the reaction Zr(CH3NCH2)(N(CH3)2)2(Cp)* → Zr(N(CH3)2)2(Cp)* + CH3NCH2* on Al-terminated D023-ZrAl3(110) | r2SCAN+rVV10//rev-vdW-DF2 (remark: this method puts whole depositions too far uphill) | ΔE_rxn (species adsorbed separately): -0.50 eV
niobium trialuminide (NbAl3) (No. 139), manganese at the niobium position (Mn(Nb)) | r2SCAN meta-GGA | Mn Bader charge: -0.44 e | Mn magnetic moment: 2.85 Bohr magnetons | defect relaxation volume: -3.9 Å^3 | d_min(Mn-Al): 2.65 angstrom
initially bare W(100), after adsorbing 15.0 F per nm², removal of one surface atom as WF4(g), 0.80 nm² cell | RPBE//r2SCAN+rVV10 (remark: not checked against measurements; an upper bound; r2SCAN+rVV10's magnetism here may be an artefact) | energy of removal at the most favourable site found, using surface ligands where any are needed: 2.82 eV
Ru2Al3 (No. 139), nickel at the ruthenium position (Ni(Ru)), rich limits set by the pure elements or spontaneous vacancies, ignoring other compounds | PBEsol on r2SCAN geometries (remark: not checked against measurements) | heat of solution of bulk nickel at the Ru-rich limit: 0.24 eV | heat of solution of bulk nickel at the Al-rich limit: -1.43 eV
low-density a-InGaZnO4 model with ρ = 5.53 g·cm⁻³, O atom (neighbours Ga at 1.96 Å (which has 4 O), In at 2.21 Å (5 O), In at 2.21 Å (5 O), In at 2.23 Å (6 O)), defect-free, quenched sample 8, 1 eV broadening, energy scale calibrated to ZnO's measured peak | r2SCAN with a full core hole (remark: not checked against measurements; a learned potential made the glass) | oxygen K-edge photoabsorption cross section at peak 1 of 3: 1.19 Mb | peak absorption cross section at the oxygen K edge (2nd peak out of 3): 0.80 Mb | maximum cross-section of the 3rd of 3 peaks in the O K-edge absorption spectrum: 0.40 Mb
bare GaN(10-10) surface, ordered monolayer of the alcohol C8H18O (R-OH → RO* + H*, R = octyl, H* on a surface anion), 3.04 molecules per nm², 1 per cell | rev-vdW-DF2 | count of tail torsion angles in the gauche state: 0 per cell | mean number of adsorbate–substrate bonds: 1 per molecule | O(molecule)–Ga(surface) bond length: 1.84 angstrom
palladium silicide (Pd2Si) (No. 189), potassium at the silicon position (K(Si)), the lowest of the inequivalent sites | PBEsol on r2SCAN geometries (remark: not checked against measurements) | heat of solution of potassium (references: bulk K and bulk Si): 4.18 eV
single Si vacancy in the near-interface region of Al2O3 on (001)-oriented Si, 1.8 Å into the Si from interface 2, the lower (001) face of Si against Al2O3, at a site bonded to 4 Si, Fermi level at the VBM of Si, against Si | r2SCAN meta-GGA (remark: one site in one model; the defect moves or rebonds away from this site; includes a wider rearrangement of the stack; not checked against measurements) | formation energy of the defect with charge q = 0: 1.75 eV
h-boron nitride, interstitial copper atom (Cu(i)) | HSE06 hybrid DFT (remark: a lower state may be missing; this method missed its lab check) | highest thermodynamically stable charge state: 1 e | lowest value of q among the stable charge states: -1 e
formation of [WO3(C3H4O3)]²⁻ from [WO4]²⁻ and C3H6O3 in aqueous solution with release of H2O, ligand, in any protonation state: L-lactate | r2SCAN-D4/SMD//B3LYP-D4 with 12 explicit outer waters (remark: not checked against measurements, and ωB97M-V/SMD's mean absolute error on binding constants is 2.5 log units) | decimal logarithm of the equilibrium constant K at 25 °C: 3.7
a free-standing (101) film of 6 cation layers cut from tetragonal (P42/nmc) Hf0.5Zr0.5O2, indexed on a 3.6 × 3.6 × 5.2 Å cell, Hf and Zr in alternate planes, bare, doped with 1 Ca for Hf and 1 O vacancy per 45 Å² cell, dopants in the middle layers | PBEsol on r2SCAN+rVV10 geometries (remark: not checked against measurements; the doped film is only metastable; includes a rearrangement of a face) | solution energy per Ca, taking up rock-salt CaO and giving off monoclinic HfO2: -0.103 eV per Ca | vacuum-level step change abs(ΔE_vac(doped) − ΔE_vac(undoped)): 0.28 eV
a-SiCN:H (21 at.% H, Si46N32C26H28), one NH3 molecule, at one cell's bottleneck, in a ring of 10 Si, 6 C and 4 N atoms, centred 1.79 Å from the nearest atom of the undisturbed glass, closest contact H to N 1.85 Å | rev-vdW-DF2 on r2SCAN+rVV10 geometries (remark: not checked against measurements; the glass is a bond-switching model; for the intact gas, which may also react with the glass; counted from a lower form of the glass) | activation energy for diffusion, from the most stable site to the top of the easiest path through the glass: 2.10 eV